Calculated properties

| Compound | System | Method | Remark | ¹⁷O nuclear quadrupole coupling e²Qq/h [MHz] | ∫(ρ↑ − ρ↓) dV over the atom's Voronoi cell [electrons] |
|---|---|---|---|---|---|
| baddeleyite-type HfO2 | point defect Mg_Hf, charge -1, spin 1/2, about C1 symmetry, nucleus: O with 2 Hf at 2.16 to 2.23 Å and 1 Mg at 2.17 Å, with the most spin | r2SCAN on HSE06 geometries | this charge is never the stable one | -13.3 | 0.771 |
| low quartz (SiO2) | C_Si-Vac_Si pair, charge -3, spin 1/2, about C1 symmetry, nucleus: O with 1 Si at 1.60 Å, with the most spin | r2SCAN on HSE06 geometries | HSE06, which gave the structure, may spread the hole too far | -9.23 | 0.580 |